With a mean-field microkinetic model on RPBE//rev-vdW-DF2 (worse than guessing on published processes), we obtain for thermal ALD of Ni on Ni(111) from NiCp(NO), then O2, then H2 (doses: 10 Pa for 2 s then 100 Pa for 10 s then 100 Pa for 10 s, with 5 s purges) (remark: this model missed its lab check; the model has no sink for the precursor's carbon, so any that stays limits growth; self-limited growth) a net areal density of Ni atoms added per cycle at 300 °C of 1.4 atoms/nm² and a net areal density of Ni atoms added per cycle at 400 °C of 3.0 atoms/nm².